crystal & space group & system & theory & remark & result \\
\hline
indium & - & (111) film, ≈8 Å thick, In → Nb substitution at the outermost In sites & DFT-PBE & - & average distance from each atom to its closest neighbor 2.943 Å; thickness t measured between outermost atomic centres 5.436 Å; nearest-neighbour distance from a substitution site to the rest of the slab 2.718 Å \\
CaAg & Cmcm & (001) surface, 9.4 Å film & DFT-PBE & - & average distance from each atom to its closest neighbor 2.999 Å; extent of the slab's atomic coordinates along the surface normal 6.864 Å; shortest interatomic contact 2.866 Å \\
(11-20) rhombohedral ordered PbS0.8Se0.2 surface & R-3m, No. 166 & 8.4 Å slab & DFT-PBEsol & - & average distance from each atom to its closest neighbor 2.744 Å; extent of the slab's atomic coordinates along the surface normal 6.332 Å; shortest interatomic contact 2.726 Å \\
orthorhombic PtSi & Pnma & (100) surface, 11.3 Å film & DFT-PBE & - & average distance from each atom to its closest neighbor 2.407 Å; extent of the slab's atomic coordinates along the surface normal 10.31 Å; shortest interatomic contact 2.360 Å \\
(100) monoclinic Hf4AuZn surface & C2/m, No. 12 & 5.7 Å slab & DFT-PBEsol & - & average distance from each atom to its closest neighbor 2.820 Å; extent of the slab's atomic coordinates along the surface normal 3.418 Å; shortest interatomic contact 2.809 Å \\
(11-20) α-lithium gallium oxide surface & - & 4.4 Å slab & DFT-PBEsol & - & average distance from each atom to its closest neighbor 1.896 Å; extent of the slab's atomic coordinates along the surface normal 2.899 Å; shortest interatomic contact 1.808 Å \\
(11-20) rhombohedral ordered In0.25Ga0.5Al0.25As surface & R3m, No. 160 & 6.2 Å slab & DFT-PBE & - & average distance from each atom to its closest neighbor 2.499 Å; extent of the slab's atomic coordinates along the surface normal 4.931 Å; shortest interatomic contact 2.452 Å \\
MnNi4 & I4/mmm & (110) surface, 3.4 Å film & DFT-PBEsol & doubtful & average distance from each atom to its closest neighbor 2.305 Å; extent of the slab's atomic coordinates along the surface normal 1.650 Å; shortest interatomic contact 2.145 Å \\
(010) orthorhombic ordered AlAs0.5P0.5 surface & Pmc21, No. 26 & 13.6 Å slab & DFT-PBEsol & - & average distance from each atom to its closest neighbor 2.383 Å; extent of the slab's atomic coordinates along the surface normal 11.85 Å; shortest interatomic contact 2.361 Å \\
(100) tetragonal ordered Ga0.8Al0.2P surface & I-4, No. 82 & 13.1 Å slab & DFT-PBE & - & average distance from each atom to its closest neighbor 2.383 Å; extent of the slab's atomic coordinates along the surface normal 13.31 Å; shortest interatomic contact 2.285 Å \\
hexagonal Pd2Ge & P-62m & (10-10) surface, 5.8 Å film & DFT-PBEsol & - & average distance from each atom to its closest neighbor 2.480 Å; extent of the slab's atomic coordinates along the surface normal 4.194 Å; shortest interatomic contact 2.466 Å \\
FeCoPtNi & P4mm & (110) surface, 5.5 Å film & DFT (LDA) & - & average distance from each atom to its closest neighbor 2.410 Å; extent of the slab's atomic coordinates along the surface normal 3.784 Å; shortest interatomic contact 2.317 Å \\
monoclinic TaMoS4 & C2/m, No. 12 & sheet, layer count 1 & PBE+D3(BJ) & - & average distance from each atom to its closest neighbor 2.426 Å; thickness t measured between outermost atomic centres 3.134 Å; cell parameter a 3.245 Å; lattice parameter b 5.626 Å \\
(111) fcc palladium surface & - & 20.5 Å slab & DFT-PBE & - & average distance from each atom to its closest neighbor 2.784 Å; extent of the slab's atomic coordinates along the surface normal 18.20 Å; shortest interatomic contact 2.782 Å \\
(100) orthorhombic ordered PtGe0.5Si0.5 surface & Pmn21, No. 31 & 7.3 Å slab & DFT-PBEsol & - & average distance from each atom to its closest neighbor 2.408 Å; extent of the slab's atomic coordinates along the surface normal 5.811 Å; shortest interatomic contact 2.346 Å \\
ruthenium metal & - & (0001) film, ≈9 Å thick, Ru → Rh substitution at the outermost Ru sites & DFT-PBE & - & average distance from each atom to its closest neighbor 2.631 Å; thickness t measured between outermost atomic centres 6.357 Å; nearest-neighbour distance from a substitution site to the rest of the slab 2.652 Å \\
(010) orthorhombic germanium diselenide surface & Fdd2, No. 43 & 16.1 Å slab & DFT-PBE & - & average distance from each atom to its closest neighbor 2.400 Å; extent of the slab's atomic coordinates along the surface normal 14.63 Å; shortest interatomic contact 2.375 Å \\
(010) orthorhombic bismuth sulfide iodide surface & Pnma, No. 62 & 8.3 Å slab & DFT-PBE & - & average distance from each atom to its closest neighbor 2.707 Å; extent of the slab's atomic coordinates along the surface normal 6.874 Å; shortest interatomic contact 2.541 Å \\
(11-20) 4H-zinc(II) sulfide surface & P63mc, No. 186 & 7.6 Å slab & DFT-PBEsol & - & average distance from each atom to its closest neighbor 2.262 Å; extent of the slab's atomic coordinates along the surface normal 6.037 Å; shortest interatomic contact 2.239 Å \\
TlBi2 & P6/mmm & (11-20) surface, 5.8 Å film & DFT-PBE & - & average distance from each atom to its closest neighbor 3.217 Å; extent of the slab's atomic coordinates along the surface normal 2.585 Å; shortest interatomic contact 3.093 Å \\
(001) tetragonal iron trigallide surface & P42/mnm, No. 136 & 16.2 Å slab & DFT-PBEsol & - & average distance from each atom to its closest neighbor 2.374 Å; extent of the slab's atomic coordinates along the surface normal 16.09 Å; shortest interatomic contact 2.305 Å \\
(010) monoclinic ordered TiSi0.5Ge0.5 surface & C2/m, No. 12 & 3.6 Å slab & DFT-r2SCAN & - & average distance from each atom to its closest neighbor 2.609 Å; extent of the slab's atomic coordinates along the surface normal 2.260 Å; shortest interatomic contact 2.536 Å \\
(100) tetragonal cobalt antimonate surface & P42/mnm, No. 136 & 4.7 Å slab & DFT-PBEsol & - & average distance from each atom to its closest neighbor 1.940 Å; extent of the slab's atomic coordinates along the surface normal 4.338 Å; shortest interatomic contact 1.912 Å \\
K2RhF6 & - & (10-10) film, about 10 Å thick, with Na for the outermost K & DFT-PBEsol & - & average distance from each atom to its closest neighbor 2.047 Å; thickness t measured between outermost atomic centres 8.194 Å; nearest-neighbour distance from a substitution site to the rest of the slab 2.332 Å \\
rhombohedral NiClI & R3m, No. 160 & sheet, layer count 1 & rev-vdW-DF2 & - & average distance from each atom to its closest neighbor 2.533 Å; thickness t measured between outermost atomic centres 2.817 Å; cell parameter a 3.709 Å \\
(11-20) trigonal ordered Mg0.5Zn0.5O surface & P3m1, No. 156 & 8.2 Å slab & DFT-PBE & - & average distance from each atom to its closest neighbor 1.943 Å; extent of the slab's atomic coordinates along the surface normal 6.631 Å; shortest interatomic contact 1.887 Å \\
(0001) trigonal Pt2Ga3 surface & P-3m1, No. 164 & 10.4 Å slab & DFT-PBEsol & - & average distance from each atom to its closest neighbor 2.568 Å; extent of the slab's atomic coordinates along the surface normal 8.809 Å; shortest interatomic contact 2.521 Å \\
In2GaAsSb2 & Imm2 & (010) surface, 13.3 Å film & DFT-r2SCAN & - & average distance from each atom to its closest neighbor 2.635 Å; extent of the slab's atomic coordinates along the surface normal 11.49 Å; shortest interatomic contact 2.581 Å \\
(11-20) rhombohedral In2CS surface & R3m, No. 160 & 5.8 Å slab & DFT-PBE & - & average distance from each atom to its closest neighbor 2.260 Å; extent of the slab's atomic coordinates along the surface normal 4.181 Å; shortest interatomic contact 2.131 Å \\
antimony(III) selenide & - & sheet & DFT-PBEsol & - & average distance from each atom to its closest neighbor 2.629 Å; thickness t measured between outermost atomic centres 6.959 Å; cell parameter a 3.926 Å; lattice parameter b 14.15 Å; mean nearest-neighbour distance of Se 2.635 Å \\
(11-20) rhombohedral B2NP surface & R3m, No. 160 & 7.3 Å slab & DFT-PBE & - & average distance from each atom to its closest neighbor 1.636 Å; extent of the slab's atomic coordinates along the surface normal 6.634 Å; shortest interatomic contact 1.479 Å \\
HfZrSnS6 & - & sheet & DFT-PBE & - & average distance from each atom to its closest neighbor 2.568 Å; thickness t measured between outermost atomic centres 2.924 Å; cell parameter a 6.382 Å; average bond length from Hf to its 6 closest atoms 2.561 Å; average bond length from Sn to its 6 closest atoms 2.596 Å \\